Calculated properties

Within DFT (r2SCAN), K2PtC2 (space group P-3m1) is found to have a formation energy of -0.18 eV per atom.

Within r²SCAN+D4, AlTiTe3Cl (space group P2/m) is found to have a density of 4.56 g/cm³, an energy above competing phases of 26 meV/atom and a states at Fermi level of 0.19 per eV per atom.

Within hybrid DFT (HSE06), Bi3(TeO6)(BO3) (space group P63) is found to have a calculated band gap of 4.03 eV.

PbCdTeO6 (space group P321) was studied in hybrid DFT (HSE06), where its calculated least direct gap equals 0.82 eV.

Within DD-RSH-CAM, NaAlS2 (space group I-42d) is found to have a calculated excess of the least direct gap over the band gap by DD-RSH-CAM of 0.00 eV.

Within hybrid DFT (HSE06), Zn9GeF20 (space group C2/m) is found to have a calculated band gap of 4.55 eV.

Within DFT (r2SCAN), InTaSe2 (space group P-6m2) is found to have a bulk modulus of 49 GPa.

Within DFT-PBEsol, Li6BaCd2O6 (space group R-3) is found to have a shear modulus of 46 GPa and a Young's modulus of 118 GPa.

Ge2As2S6ClF(001) surface (space group P-1) was studied in HSE06, as a correction to r²SCAN+rVV10, where its ionisation energy by HSE06 at the most stable face equals 7.37 eV and its electron affinity by HSE06 equals 4.49 eV.

Within HSE06, as a correction to r²SCAN, Sr4Ca2Pb2Mg3NiW4O24(1-11) surface (space group P-1) (against: InP) (remark: about 1.6 eV more on a face of like energy) is found to have an ionisation energy by HSE06 of 5.47 eV and an electron affinity by HSE06 of 1.64 eV.

Tl2SrSb4O12 (space group R-3) was studied in r²SCAN+rVV10, where its net magnetic moment equals 0.00 μB per atom.

Ca3MgTe4 (space group Pm-3m) was studied in DFT (r2SCAN), where its bulk modulus equals 42 GPa.

Within DFT (r2SCAN), Y4AgGe2Si3 (space group R-3m) is found to have a calculated band gap of 0.00 eV.

Within r²SCAN with spin-orbit coupling, by independent particles and with the shift to G0W0's gap, CaBi2MgCdI2Br10 (space group C2) (gap: G0W0, wavelength: 589, thickness: 500) is found to have a spread of the onset of absorption between polarisations with spin-orbit coupling of 0.00 eV, an absorption coefficient at 589 nm with spin-orbit coupling of 0 per μm, a limiting solar efficiency of a film 500 nm thick with spin-orbit coupling of 1.9 %, an electronic permittivity by independent particles with spin-orbit coupling of 4.25 and a Abbe number with spin-orbit coupling of 11.4.

Rb5CoSe4 (space group Cmc21) was studied in r²SCAN+rVV10, where its bulk modulus equals 16 GPa.

Interstitial H in W4BeB4 (space group Amm2) was studied in DFT (r2SCAN), where its binding energy of one added H atom equals -1.71 eV, its volume that one added H atom takes up equals 2.5 Å³ and its change of the cell's net moment with one H atom added equals 0.00 μB.